DFT results

We ran RPBE//rev-vdW-DF2 on the decomposition of *SiI3N(CH3)2 to *N(CH3)2 and *SiI3 over ScSi(010) terminated by both Sc and Si (lattice constants c < a < b) (remark: it probably has a faster way to split; only an estimate, as no saddle converged; a reactant or product has no intact minimum) and found that its energy of the transition state relative to the gas-phase reactant is -0.08 eV.

We ran RPBE//rev-vdW-DF2 on the reaction Si2Cl6* → SiCl2SiCl3* + Cl* on Si-terminated PtSi(011) (axes b < a < c) precovered with 3.8 CH2CHCH2 per nm² (1.58 nm² cell) (remark: the barrier may be too high, as the path starts above the reactants' lowest state; the barrier may be too low, as DFT didn't follow the whole path) and found that its energy of the transition state relative to the gas-phase reactant is 1.61 eV.

We ran rev-vdW-DF2 on the reaction Cu(hfac)(cod)* → Cu(hfac)* + cod* on Al-terminated θ-CuAl2(001) precovered with 1.6 hfac per nm² (1.83 nm² cell, cod: 1,5-cyclooctadiene, hfac: hexafluoroacetylacetonate) (remark: this method missed its lab check on clean surfaces' barriers; the barrier may be far too high, as the path may not begin at the reactant's lowest pose; the surface itself rearranges; the layer rearranges into a higher form than its reference, and a lower one may exist; further bonds break past the saddle) and found that its energy of the transition state relative to the gas-phase reactant is -1.16 eV.

When the reaction Ni(Me-amd)2* → Ni(Me-amd)* + Me-amd* on Ni/Si-terminated NiSi(111) precovered with 7.8 Ni per nm² (1.54 nm² cell, Me-amd: N,N'-dimethylacetamidinate) is calculated with rev-vdW-DF2 (remark: this method missed its lab check on clean surfaces' barriers; the saddle has no imaginary mode on a rigid slab), the energy of the transition state relative to the gas-phase reactant is -4.28 eV and the energy of the transition state less that on the clean surface, both relative to the gas is 0.39 eV.

When the reaction MoO2Cl2* → MoO2Cl* + Cl* on Si-terminated tetragonal MoSi2(112) precovered with 6.5 CH3 per nm² (1.24 nm² cell) is calculated with optB88-vdW//rev-vdW-DF2 (remark: the same calculation in rev-vdW-DF2 missed its lab check on clean surfaces' barriers; the layer has a lower arrangement that the search missed; the surface itself rearranges; the layer rearranges into a higher form than its reference, and a lower one may exist; may include a further rebuilding of the surface), the energy of the transition state relative to the gas-phase reactant is -2.52 eV and the energy of the transition state less that on the clean surface, both relative to the gas is 0.29 eV.

We ran rev-vdW-DF2 on the reaction Si2H6* → SiH3SiH2* + H* on Rh(111) precovered with 2.5 Me-amd per nm² (1.57 nm² cell, Me-amd: N,N'-dimethylacetamidinate) (remark: this method missed its lab check on clean surfaces' barriers; the saddle has no imaginary mode on a rigid slab; the saddle is mainly another motion than the bond's breaking; further bonds break past the saddle) and found that its energy of the transition state relative to the gas-phase reactant is -0.06 eV.

We ran r2SCAN+rVV10//rev-vdW-DF2 on the reaction HCOOH* → HCO* + OH* on Mo(110) precovered with 2.9 (CH3)3CN per nm² (1.75 nm² cell) (remark: the same calculation in rev-vdW-DF2 missed its lab check on clean surfaces' barriers; any barrier to entering the layer is left out) and found that its energy of the transition state relative to the gas-phase reactant is -1.19 eV.

We ran RPBE//rev-vdW-DF2 on the reaction Sc(N(CH3)2)3* → Sc(N(CH3)2)2* + N(CH3)2* on Al/Sc-terminated Al3Sc(111) precovered with 3.4 CH3CH(CH2)CH3 per nm² (surface cell area 2.03 nm²) (remark: the saddle has no imaginary mode on a rigid slab) and found that its energy of the transition state relative to the gas-phase reactant is 4.42 eV.

We ran optB88-vdW//rev-vdW-DF2 on the reaction Co(Me-amd)2* → Co(Me-amd)* + Me-amd* on Si-terminated CoSi2(111) precovered with 8.1 Cl per nm² (1.49 nm² cell, Me-amd: N,N'-dimethylacetamidinate) (remark: the same calculation in rev-vdW-DF2 missed its lab check on clean surfaces' barriers; the surface itself rearranges; the layer rearranges into a higher form than its reference, and a lower one may exist; only an estimate, as no saddle converged) and found that its energy of the transition state relative to the gas-phase reactant is 0.94 eV.

We ran optB88-vdW//rev-vdW-DF2 on the reaction CH3CH2I* → C2H5* + I* on Ru(0001) precovered with 3.1 Me-amd per nm² (1.59 nm² cell, Me-amd: N,N'-dimethylacetamidinate) (remark: the same calculation in rev-vdW-DF2 missed its lab check on clean surfaces' barriers; any barrier to entering the layer is left out) and found that its energy of the transition state relative to the gas-phase reactant is -0.30 eV.

When the elementary step Al(CH3)2Cl* → Al(CH3)2* + Cl* on CoAl(110) (Al/Co termination, CO precoverage 6.6 nm⁻²) (surface cell area 0.91 nm²) is calculated with r2SCAN+rVV10//rev-vdW-DF2 (remark: the same calculation in rev-vdW-DF2 missed its lab check on clean surfaces' barriers; any barrier to entering the layer is left out; the slab's lower magnetic state isn't used), the energy of the transition state relative to the gas-phase reactant is -0.62 eV.

We ran RPBE//rev-vdW-DF2 on the reaction Zr(CH3O)(MeCp)2(CH3)* → Zr(CH3O)(MeCp)(CH3)* + (MeCp)* on Al-terminated D023-ZrAl3(110) (remark: the saddle is mainly another motion than the bond's breaking) and found that its energy of the transition state relative to the gas-phase reactant is 1.37 eV.

We ran r2SCAN+rVV10//rev-vdW-DF2 on N2H4* → NH2NH* + H* on Cp-precovered Ir(111) (1.9 Cp/nm²) (surface cell area 1.61 nm²) (remark: the same calculation in rev-vdW-DF2 missed its lab check on clean surfaces' barriers; the layer has a lower arrangement that the search missed; any barrier to entering the layer is left out) and found that its energy of the transition state relative to the gas-phase reactant is -0.80 eV.

We ran rev-vdW-DF2 on the surface reaction H2O* → OH* + H* over IrSi(011), Si-terminated, axes b < a < c, with a preadsorbed Si density of 15.3 per nm² (surface cell area 1.57 nm²) (remark: this method missed its lab check on clean surfaces' barriers; the layer is metastable) and found that its energy of the transition state relative to the gas-phase reactant is -0.24 eV and its energy of the transition state less that on the clean surface, both relative to the gas is 0.27 eV.

When decomposition of SiH3N(CH3)2* to SiH2N(CH3)2* + H* on Ru/Si-terminated RuSi(110) in the CsCl structure type, preloaded with 12.3 F/nm² (surface cell area 0.97 nm²) is calculated with r2SCAN+rVV10//rev-vdW-DF2 (remark: the same calculation in rev-vdW-DF2 missed its lab check on clean surfaces' barriers; the layer has a lower arrangement that the search missed; the surface itself rearranges; counts from the reactant's rearranged layer; may include a further rebuilding of the surface; any barrier to entering the layer is left out), the energy of the transition state relative to the gas-phase reactant is -1.01 eV.

When the reaction Ni(CH2CHCH2)(Cp)* → Ni(cyclo[CCHCHCHCH])(CH2CHCH2)* + H* on Si-terminated NiSi2(111) precovered with 5.2 CH2CHCH2 per nm² (surface cell area 1.15 nm²) is calculated with RPBE//rev-vdW-DF2 (remark: the layer has a lower arrangement that the search missed; the saddle has no imaginary mode on a rigid slab; the surface itself rearranges; counts from the reactant's rearranged layer; the search may have missed a lower arrangement of the layer; a lower path may have been missed), the energy of the transition state relative to the gas-phase reactant is 3.39 eV.

We ran rev-vdW-DF2 on the reaction Ti(CH3CH(CH3)O)4* → Ti(CH3CH(CH3)O)3* + CH3CH(CH3)O* on Si-terminated C54-TiSi2(111) precovered with 4.4 I per nm² (surface cell area 1.82 nm²) (remark: this method missed its lab check on clean surfaces' barriers; the surface itself rearranges; the layer rearranges into a higher form than its reference, and a lower one may exist; any barrier to entering the layer is left out; only an estimate, as no saddle converged) and found that its energy of the transition state relative to the gas-phase reactant is -0.04 eV.

We ran optB88-vdW//rev-vdW-DF2 on the reaction MoBr4* → MoBr3* + Br* on Si-terminated Mo3Si(110) precovered with 5.9 I per nm² (1.35 nm² cell) (remark: the same calculation in rev-vdW-DF2 missed its lab check on clean surfaces' barriers; any barrier to entering the layer is left out) and found that its energy of the transition state relative to the gas-phase reactant is 0.01 eV.

We ran RPBE//rev-vdW-DF2 on the TaF4–F bond-breaking step TaF5* → TaF4* + F* on Al-terminated Al3Ta(110) with 3.6 CH3CH(CH2)CH3 nm⁻² preadsorbed (surface cell area 1.4 nm²) (remark: the layer rearranges into a higher form than its reference, and a lower one may exist; any barrier to entering the layer is left out) and found that its energy of the transition state relative to the gas-phase reactant is 1.01 eV.

We ran r2SCAN+rVV10//rev-vdW-DF2 on WF6(ads) → WF5(ads) + F(ads) on WSi2(112) (tetragonal, Si termination, W precoverage 18.5 nm⁻²) (surface cell area 1.24 nm²) (remark: the same calculation in rev-vdW-DF2 missed its lab check on clean surfaces' barriers; the layer is metastable; only an estimate, as no saddle converged) and found that its energy of the transition state relative to the gas-phase reactant is -5.61 eV.

We ran r2SCAN+rVV10//rev-vdW-DF2 on the loss of one F atom from adsorbed Al(CH3)F2 to the Pt(111) surface, leaving Al(CH3)F* and F* (remark: the same calculation in rev-vdW-DF2 missed its lab check; the top lies below the separated reactants or products) and found that its energy of the transition state relative to the gas-phase reactant is -0.87 eV.

When Al(CH3CH(CH2)CH3)2(Cp)(a) → Al(CH3CH(CH2)CH3)2(a) + Cp(a) on aluminum-terminated Ni2Al3(10-11) is calculated with optB88-vdW//rev-vdW-DF2 (remark: the same calculation in rev-vdW-DF2 missed its lab check), the energy of the transition state relative to the gas-phase reactant is -1.91 eV.

We ran optB88-vdW//rev-vdW-DF2 on the reaction TiCpCl3* → TiCl3* + (Cp)* on Al-terminated Al3Ti(110) precovered with 17.1 H per nm² (1.4 nm² cell) (remark: the same calculation in rev-vdW-DF2 missed its lab check on clean surfaces' barriers; the layer rearranges into a higher form than its reference, and a lower one may exist; the search may have missed a lower arrangement of the layer; the path may rise further; any barrier to entering the layer is left out; only an estimate, as no saddle converged) and found that its energy of the transition state relative to the gas-phase reactant is 0.05 eV.

We ran optB88-vdW//rev-vdW-DF2 on the reaction Ti(CH3)Cl3* → TiCl3* + CH3* on Al-terminated γ-TiAl(110) precovered with 3.7 CH3CH(CH2)CH3 per nm² (surface cell area 1.37 nm²) (remark: the same calculation in rev-vdW-DF2 missed its lab check on clean surfaces' barriers; the saddle has no imaginary mode on a rigid slab; the layer rearranges into a higher form than its reference, and a lower one may exist; may include a further rebuilding of the surface; any barrier to entering the layer is left out) and found that its energy of the transition state relative to the gas-phase reactant is 0.07 eV.

We ran r2SCAN+rVV10//rev-vdW-DF2 on the reaction AlH3(N(CH3)3)* → AlH2(N(CH3)3)* + H* on Al-terminated RuAl(100) precovered with 2.5 Me-amd per nm² (1.61 nm² cell, Me-amd: N,N'-dimethylacetamidinate) (remark: the same calculation in rev-vdW-DF2 missed its lab check on clean surfaces' barriers; any barrier to entering the layer is left out) and found that its energy of the transition state relative to the gas-phase reactant is -0.88 eV.